compound & symmetry & system & theory & remark & result \\
\hline
Si–Si bond rupture on H₂O attack in aqueous medium (silicon represented by the cluster Si(OH)3–SiH3) & - & 3 further explicit waters, in pure water, associative path & ωB97M-V/SMD//B3LYP-D4 & this method missed its lab check & complexation free energy at 25 °C (reactant complex minus separated reactants) 12.1 kJ/mol; relative Gibbs energy of TS1 (Si-O formation, 25 °C, separated reactants taken as zero) 54.2 kJ/mol; free energy of intermediate 1 (adduct) at 25 °C with respect to the separated reactants 44.8 kJ/mol; ΔG(separated reactants → TS2) at 25 °C (H transfer with Si–Si bond breaking) 97.6 kJ/mol; ΔG(separated reactants → Int2) at 25 °C, with the bond cleaved and a new substituent on the central atom 71.2 kJ/mol; Gibbs free energy of TS3 (3 H transfers) relative to the separated reactants at 25 °C 72.4 kJ/mol \\
gaseous Rh(Me-amd)(cod) & - & name: (1,5-cyclooctadiene)(N,N'-dimethylacetamidinato)rhodium & ωB97X-D3(BJ) & - & center-to-ligand Rh-N separation 2.076 angstrom; minimum center–ligand bond length r(Rh–C) 2.095 angstrom; longest Rh(center)–C(ligand) distance 2.116 angstrom; angle between two Rh–N bonds 64 degrees; N-Rh-cod angle 148 degrees \\
amorphous hydrogenated silicon with 10 at.% hydrogen content (simulated as H12Si108) & - & one Ne atom & r2SCAN+rVV10 & not checked against measurements; a learned potential made the glass & incorporation energy at the lowest-energy site (relative to the isolated gas species, negative if bound, median of 5 supercells) -0.05 eV; ZPE-corrected solution energy at the most stable site (relative to the free gas, negative if bound, median of 5 cells) -0.03 eV \\
amorphous gallium-zinc oxide (1:5 Ga:Zn) & - & Zn atom (bonded to 4 O; 3.69 Å from the defect) at interstitial H (charge -1; as a hydroxyl; nearest metals Zn at 2.5 Å, Zn at 2.6 Å, Zn at 2.7 Å, Zn at 3.0 Å and Zn at 3.0 Å) & r2SCAN & such values missed their lab check; a learned potential made the glass; it may ionize in a larger cell; metals trap two of the electrons, and in HSE06 such forms are almost never as stable as charge +1 & ⁶⁷Zn NQCC (C_Q) -20.6 MHz; EFG asymmetry parameter η 0.54 \\
aqueous WO2(OH)-OWO2OH + F⁻ reaction (W–O cleavage, WO3 cluster model) & - & 3 further explicit waters, etchant at 1 mol/L, a path on which the metal first binds the new group & PBE0-D3(BJ)/SMD//B3LYP-D4 & this method missed its lab check; the metal has fewer neighbors than in many solids, so may react far more easily than its film; the metal may hold too few waters; ωB97M-V's barriers on metals are below measured ones; forms with a further bridge, which can be much lower, were left out & ΔG‡(25 °C, largest rise from reactants or any earlier minimum) 33.2 kJ/mol; decadic logarithm of the Eyring–Polanyi rate per bond in s⁻¹ at 25 °C with etchant at 1 mol dm⁻³ 7.0 \\
W(110) (clean surface) & - & reaction HfI4 → HfI3* + I* at a full inhibitor layer of aniline (bound by aniline → C6H6N* + ½ H2; 2.0 per nm²), less one molecule per cell,, 1.48 nm² cell & rev-vdW-DF2//r2SCAN+rVV10 & not checked against measurements & E(adsorbed products) − E(separated reactants) -4.31 eV \\
amorphous gallium-zinc oxide (1:2 Ga:Zn) & - & O atom (bonded to 3 Zn; 3.43 Å from the defect) at an O vacancy (charge +2; the missing O was bonded to 1 Ga and 2 Zn; nearest metals Zn at 2.1 Å, Ga at 2.5 Å, Zn at 2.5 Å, Ga at 2.6 Å and Ga at 3.7 Å) & r2SCAN & such values missed their lab check; a learned potential made the glass; the sign means little, as η is near 1 & nuclear quadrupole coupling constant C_Q of ¹⁷O -3.29 MHz; EFG asymmetry parameter η 0.99 \\
amorphous In-Ga-Zn oxide (In:Ga:Zn = 4:2:3) & - & O atom (bonded to 2 In, 1 Ga and 1 Zn; 3.61 Å from the defect) at an O vacancy holding one H (charge +1; as H on metal; the missing O was bonded to 1 In, 1 Ga and 2 Zn; nearest metals Zn at 1.8 Å, Zn at 2.1 Å, In at 2.5 Å, Ga at 2.9 Å and Zn at 3.4 Å) & LAK on r2SCAN geometries & such values missed their lab check; a learned potential made the glass & nuclear quadrupole coupling constant C_Q of ¹⁷O -2.56 MHz \\
gaseous AcOtBu & - & name: tert-butyl acetate & binary-encounter-Bethe (BEB) theory on Hartree-Fock orbitals with an ωB97M-V threshold & not checked against measurements & k_ion (Maxwellian electrons, kBT = 2 eV) 1.8e-16 m³/s; k_ion (Maxwellian electrons, kBT = 3 eV) 1.8e-15 m³/s; k_ion (Maxwellian electrons, kBT = 5 eV) 1.5e-14 m³/s; k_ion (Maxwellian electrons, kBT = 10 eV) 9.6e-14 m³/s \\
Sc-doped wurtzite AlN with Sc on 41.7% of cation sites & - & (0001) film at +3% biaxial strain, one quasi-random Al28Sc20N48 cell & r2SCAN+rVV10 & not checked against measurements & open-circuit longitudinal sound velocity along the c axis 7.96 km/s \\
rutile TiO2 & - & substitutional Pd on the Ti site & HSE06 & a charge may not be stable & full width at half maximum of the emission band at 300 K for hole capture at charge -1 0.70 eV \\
wurtzite AlN & P63mc & Y on Al's site next to a vacancy of Al, in its lowest form at each charge & DD-r2SCAN & not checked against measurements & lowest eigenvalue of the elastic dipole tensor in charge state -1, with the Fermi level at the VBM (positive for lattice expansion) 2.9 eV; middle of the three eigenvalues of the elastic dipole P, charge state q = -1, Fermi level pinned at the VBM, P > 0 for expansion 29.6 eV; highest principal component of the elastic dipole tensor, P_max (charge state -1, Fermi level at the valence band maximum, positive for expansion of the host) 32.9 eV \\
reaction Mo((CH3)3CN)2(N(CH3)2)2(NH)* → Mo((CH3)3CN)2(N(CH3)2)2* + NH* on Mo/N-terminated β-Mo2N(001) & - & - & harmonic transition-state theory on r2SCAN+rVV10//rev-vdW-DF2 & the same calculation in rev-vdW-DF2 missed its lab check on barriers & log₁₀ of the forward rate constant kf (s⁻¹) at 200 °C 5.7; log₁₀ of the forward rate constant kf (s⁻¹) at 300 °C 7.1; log₁₀ of the forward rate constant kf (s⁻¹) at 400 °C 8.0; log10 of the site-normalized backward rate constant in s⁻¹ at unit coverages, 300 °C -4.6 \\
gas-phase dissociative ionization e⁻ + BMeI2 → BMeI + I⁺ + 2 e⁻ & - & - & PBE0-D3(BJ)//ωB97X-D3(BJ) & not checked against measurements & thermochemical threshold at 0 K 13.86 eV \\
DEA reaction of an isolated Ge(CF3) molecule yielding Ge⁻ and neutral CF3 & - & - & CCSD(T)//ωB97X-D3(BJ) & not checked against measurements & thermochemical threshold at 0 K 1.28 eV \\
OH-terminated amorphous Al2O3 (7.2 OH nm⁻²) & - & O atom (in a molecule with no bond to the surface; bonded to H and O; accepting an H bond from O, donating an H bond to O; one of 2 alike) of intact adsorbed H2O2, coverage 0.90 per nm² & HSE06 ΔSCF on r2SCAN+rVV10 geometries & one small patch, and a learned potential made the glass; the surface is metastable, as it has a lower form; less sure, as electrons probably drifted into a level that the hole pulls down & binding energy Eb of the oxygen 1s level with respect to the vacuum level of the surface without adsorbates (calibrated to one measured line) 538.65 eV; O 1s binding energy shift relative to the substrate peak 2.66 eV \\